1. C substituting for Si at the Σ9 (221)[1-10] symmetric tilt grain boundary in fluorite CoSi2, solute coverage of one atom per 1.27 nm²: RPBE (remark: not checked against measurements) energy of the solute at its most stable segregation site minus that on a substitutional site in bulk CoSi2 -1.10 eV